According to LAK on r²SCAN geometries, a Zn atom (bonded to 4 O at 1.92 to 2.02 Å) (the higher in coupling of 2 such) in a-GaZnO (Ga:Zn = 1:1) (defect-free, melt-quenched sample 4) (remark: such values missed their lab check; a learned potential made the glass; the sign means little, as η is near 1) has a nuclear quadrupole coupling constant C_Q of ⁶⁷Zn of 14.8 MHz. According to r²SCAN with semicore states, a Zn atom (bonded to 4 O at 1.96 to 2.00 Å) in amorphous Ga-Zn oxide (Ga:Zn = 1:2) (defect-free, quenched sample 6) (remark: such values missed their lab check; a learned potential made the glass) has a nuclear quadrupole coupling constant C_Q of ⁶⁷Zn of -11.6 MHz. According to r2SCAN meta-GGA, a Zn atom (neighbours O at 1.91, 2.03 and 2.05 Å; H at 1.67 Å; nearest metal Zn at 2.84 Å; 1.67 Å from the defect) at interstitial H (charge -1; as H on metal; nearest metals Zn at 1.7 Å, In at 2.1 Å, In at 3.0 Å, Zn at 3.3 Å and In at 3.9 Å) in a-InZnO (In:Zn = 2:1) (remark: such values missed their lab check; a learned potential made the glass; usually not the lowest form at this charge) has a nuclear quadrupole coupling constant C_Q of ⁶⁷Zn of -19.3 MHz and a quadrupolar asymmetry of 0.77. According to r2SCAN meta-GGA, a Zn atom (bonded to 4 O; 2.49 Å from the defect) at an O vacancy holding two H (charge +2; as one H on metal and a hydroxyl; the missing O was bonded to 2 In and 2 Zn; nearest metals In at 2.1 Å, In at 2.1 Å, Zn at 2.2 Å, Zn at 2.5 Å and Ga at 3.4 Å) in amorphous InGaZnO4 (cooled at 3 K/ps) (remark: such values missed their lab check; a learned potential made the glass) has a nuclear quadrupole coupling constant C_Q of ⁶⁷Zn of 48.6 MHz and a quadrupolar asymmetry of 0.53. According to LAK on r²SCAN geometries, a Zn atom (bonded to 4 O at 1.92 to 2.00 Å) in amorphous In-Zn oxide (In:Zn = 1:3) (defect-free, quenched sample 6) (remark: such values missed their lab check; a learned potential made the glass) has a nuclear quadrupole coupling constant C_Q of ⁶⁷Zn of -16.3 MHz. At the HSE06 on r²SCAN geometries level, a Zn atom (with a share of the trapped electrons; neighbours O at 1.97, 2.03 and 2.12 Å; nearest metal Zn at 2.53 Å; 1.76 Å from the defect) at an O vacancy holding one H (charge -1; as H on metal; the missing O was bonded to 1 In, 1 Ga and 2 Zn; nearest metals Zn at 1.6 Å, Zn at 1.8 Å, Ga at 2.2 Å, In at 2.3 Å and Zn at 2.6 Å) in amorphous multicomponent oxide with In, Ga and Zn cations in a mole ratio of 1:3:6 (remark: such values missed their lab check; a learned potential made the glass; it may ionize in a larger cell; metals trap two of the electrons, and in HSE06 such forms are almost never as stable as charge +1; the sign means little, as η is near 1) shows a nuclear quadrupole coupling constant C_Q of ⁶⁷Zn of 21.2 MHz and a quadrupolar asymmetry of 1. At the r²SCAN with semicore states level, a Zn atom (bonded to 4 O at 1.90 to 2.11 Å) in a-InZnO (In:Zn = 1:5) (defect-free, melt-quenched sample 5) (remark: such values missed their lab check; a learned potential made the glass) shows a nuclear quadrupole coupling constant C_Q of ⁶⁷Zn of 20.7 MHz. At the r2SCAN meta-GGA level, a Zn atom (bonded to 4 O; 3.34 Å from the defect) at an O vacancy (charge 0; the missing O was bonded to 2 Ga and 1 Zn; nearest metals Ga at 1.4 Å, Zn at 1.7 Å, Ga at 1.8 Å, Zn at 3.3 Å and Ga at 3.5 Å) in a-GaZnO (Ga:Zn = 2:1) (remark: such values missed their lab check; a learned potential made the glass) shows a nuclear quadrupole coupling constant C_Q of ⁶⁷Zn of 24.1 MHz and a quadrupolar asymmetry of 0.15. According to r²SCAN with semicore states, a Zn atom (bonded to 4 O at 1.92 to 2.03 Å) in amorphous multicomponent oxide with In, Ga and Zn cations in a mole ratio of 1:3:2 (defect-free, melt-quenched sample 6) (remark: such values missed their lab check; a learned potential made the glass) has a nuclear quadrupole coupling constant C_Q of ⁶⁷Zn of 14.9 MHz. At the r2SCAN meta-GGA level, a Zn atom (bonded to 4 O; 3.00 Å from the defect) at interstitial H (charge -1; as a hydroxyl; nearest metals Zn at 2.5 Å, Zn at 2.6 Å, Ga at 2.6 Å, Zn at 2.7 Å and Zn at 3.0 Å) in amorphous multicomponent oxide with In, Ga and Zn cations in a mole ratio of 5:1:6 (remark: such values missed their lab check; a learned potential made the glass; it may ionize in a larger cell; metals trap two of the electrons, and in HSE06 such forms are almost never as stable as charge +1; includes a lasting rearrangement of the glass) shows a nuclear quadrupole coupling constant C_Q of ⁶⁷Zn of 21.1 MHz and a quadrupolar asymmetry of 0.20. At the HSE06 on r²SCAN geometries level, a Zn atom (bonded to 4 O; to 5 O without the defect; 3.39 Å from the defect) at interstitial H (charge -1; as H on metal; nearest metals Ga at 1.7 Å, Zn at 1.8 Å, Ga at 2.7 Å, Ga at 3.1 Å and In at 3.2 Å) in amorphous In-Ga-Zn oxide (In:Ga:Zn = 2:3:1) (remark: such values missed their lab check; a learned potential made the glass; usually not the lowest form at this charge) shows a nuclear quadrupole coupling constant C_Q of ⁶⁷Zn of 26.3 MHz. According to LAK on r²SCAN geometries, a Zn atom (bonded to 4 O at 1.94 to 2.09 Å) in amorphous multicomponent oxide with In, Ga and Zn cations in a mole ratio of 2:1:2 (defect-free, melt-quenched sample 5) (remark: such values missed their lab check; a learned potential made the glass) has a nuclear quadrupole coupling constant C_Q of ⁶⁷Zn of 19.6 MHz. At the LAK on r²SCAN geometries level, a Zn atom (bonded to 4 O at 1.92 to 2.19 Å) in a-InZnO (In:Zn = 1:2) (defect-free, melt-quenched sample 6) (remark: such values missed their lab check; a learned potential made the glass) shows a nuclear quadrupole coupling constant C_Q of ⁶⁷Zn of -22.5 MHz. At the LAK on r²SCAN geometries level, a Zn atom (bonded to 4 O and 1 H; to 4 O without the defect; 1.78 Å from the defect) at interstitial H (charge -1; as H on metal; nearest metals Zn at 1.7 Å, Zn at 1.8 Å, Zn at 1.9 Å, Ga at 3.5 Å and In at 3.5 Å) in amorphous multicomponent oxide with In, Ga and Zn cations in a mole ratio of 2:1:3 (remark: such values missed their lab check; a learned potential made the glass; usually not the lowest form at this charge; includes a lasting rearrangement of the glass) shows a nuclear quadrupole coupling constant C_Q of ⁶⁷Zn of -14.6 MHz. According to HSE06 on r²SCAN geometries, a Zn atom (bonded to 4 O; 2.74 Å from the defect) at an O vacancy (charge +2; the missing O was bonded to 2 In and 2 Zn; nearest metals Zn at 2.4 Å, In at 2.5 Å, Zn at 2.7 Å, In at 2.8 Å and Zn at 2.9 Å) in amorphous In-Zn oxide (In:Zn = 1:1) (remark: such values missed their lab check; a learned potential made the glass) has a nuclear quadrupole coupling constant C_Q of ⁶⁷Zn of 29.0 MHz. At the r2SCAN meta-GGA level, a Zn atom (bonded to 4 O; 3.32 Å from the defect) at an O vacancy with one H 3.7 Å away (charge -1; as H on metal; the missing O was bonded to 2 Ga and 1 Zn; the metals nearest to the vacant site are Zn at 1.4 Å, In at 1.9 Å, Zn at 2.3 Å, Ga at 3.0 Å and Zn at 3.3 Å) in amorphous multicomponent oxide with In, Ga and Zn cations in a mole ratio of 1:1:2 (remark: such values missed their lab check; a learned potential made the glass; metals trap two of the electrons, and in HSE06 such forms are almost never as stable as charge +1) shows a nuclear quadrupole coupling constant C_Q of ⁶⁷Zn of 26.2 MHz and a quadrupolar asymmetry of 0.70.